Calculated properties

Crystal	Space group	Case	Method	Computed band gap [eV]	lab value
zinc-blende boron monophosphide	F-43m, No. 216	at 10 GPa	PBE+D3	1.23	BP (F-43m) at ambient pressure: band gap = 2.0 eV (298 K)
Ta3InC	Pm-3m	-	WC	0.00	-